First-principles data

r2SCAN+rVV10 predicts that tetragonal Cs₂Cd₆S₇ (space group P4̄2₁m) has a theoretical bandgap of 1.74 eV.

HSE06 hybrid DFT predicts that triclinic K₃BiO (space group P1) has a theoretical bandgap of 1.12 eV.

HSE06 hybrid DFT gives hexagonal Rb₃RhIrI₉ (space group P6̄m2) a theoretical bandgap of 1.81 eV.

HSE06 hybrid DFT predicts that tetragonal LiTlCa₂O₄ (space group I4/mmm) has a theoretical bandgap of 0.64 eV.

HSE06 hybrid DFT predicts that monoclinic Ba₄Sr₄Bi₃SbTe₂ (space group C2) has a theoretical bandgap of 1.62 eV.

GW (G0W0@r2SCAN) gives rhombohedral CaBiAlTiO₆ (space group R3) (start: r²SCAN) a theoretical bandgap of 4.81 eV.

HSE06 hybrid DFT predicts that rhombohedral Ge₂P₂Se₆ (space group R3̄) has a theoretical bandgap of 1.57 eV.

HSE06 hybrid DFT predicts that FrRaSiPN4 (space group Cmc21) has a theoretical bandgap of 3.40 eV.